Ti3TaGa2N2 [P3m1] | r2SCAN | Ti 3d PDOS per atom integrated over occupied states 2.7 | barycentre of the filled part of the Ti 3d band referenced to the Fermi energy -2.71 eV | Ta 5d PDOS per atom integrated over occupied states 3.7 | barycentre of the filled part of the Ta 5d band referenced to the Fermi energy -3.51 eV | Ga 4s PDOS per atom integrated over occupied states 1.2 | barycentre of the filled part of the Ga 4s band referenced to the Fermi energy -6.59 eV
LuSb2O4I [P4/mmm] | r2SCAN | mh* (ab plane) 0.42 m₀
Ca3Rh7Ga2 [R-3m] | r2SCAN | intensity reflection coefficient at 450 nm 62 % | intensity reflection coefficient at 550 nm 64 % | intensity reflection coefficient at 633 nm 68 % | intensity reflection coefficient at 650 nm 69 %
Mg2ZrIr2 [Cmmm] | r2SCAN | 400–700 nm absorption cross section per volume of a sphere in water in the small-particle limit 18 μm²/μm³ | 700–1350 nm absorption cross section per volume of a sphere in water in the small-particle limit 3.7 μm²/μm³
CsBSe3 [P21/c] | r²SCAN+rVV10 | average Bader volume of Cs 38.0 Å^3 | average Bader volume of B 6.5 Å^3 | average Bader volume of Se 32.2 Å^3
Sc6IrSb2 [P-62m] | r2SCAN | average Bader volume of Sc 13.5 Å^3 | average Bader volume of Ir 40.8 Å^3 | average Bader volume of Sb 40.0 Å^3
Rb3IO5 [Cmcm] | r2SCAN | Rb 4p PDOS per atom integrated over occupied states 6.0 | occupied Rb 4p band centre relative to the VBM -9.27 eV | I 5p PDOS per atom integrated over occupied states 1.5 | occupied I 5p band centre relative to the VBM -5.43 eV | O 2p PDOS per atom integrated over occupied states 5.1 | occupied O 2p band centre relative to the VBM -1.96 eV
C11H11ClN5O7Re [P-1] | r²SCAN+rVV10 | average Bader volume of Re 13.5 Å^3 | average Bader volume of C 10.8 Å^3 | average Bader volume of O 18.1 Å^3 | average Bader volume of N 12.9 Å^3 | average Bader volume of H 5.4 Å^3 | average Bader volume of Cl 5.4 Å^3
ScHf4In5 [P4/mmm] | r2SCAN | Sc 3d PDOS per atom integrated over occupied states 1.9 | barycentre of the filled part of the Sc 3d band referenced to the Fermi energy -1.40 eV | Hf 5d PDOS per atom integrated over occupied states 3.1 | barycentre of the filled part of the Hf 5d band referenced to the Fermi energy -1.79 eV | In 5s PDOS per atom integrated over occupied states 1.0 | barycentre of the filled part of the In 5s band referenced to the Fermi energy -6.28 eV
Ag2BiSbTe4 [P2/m] | r²SCAN+rVV10 | Drude plasma frequency 1.59 eV | rms Fermi velocity ⟨v_F²⟩^(1/2) 4.37 ×10⁵ m/s | λ × ρ0 90.8 ×10⁻¹⁶ Ω m² | smallest intraband plasma frequency 1.52 eV | maximum Drude plasma frequency 1.70 eV | best-axis ρλ 81.2 ×10⁻¹⁶ Ω m²
UIrGe [Pnma] | r2SCAN | principal component of the electric field gradient at the germanium site 6.61 ×10²¹ V/m² | asymmetry parameter of the electric field gradient at Ge 0.08 | Ge quadrupolar coupling constant CQ (absolute value) 31.3 MHz | highest zero-field quadrupole resonance frequency of the Ge nuclei 5.22 MHz
LaIr2GaGe [P4/nmm] | r2SCAN | Fermi-level DOS including spin-orbit effects 0.57 per eV per atom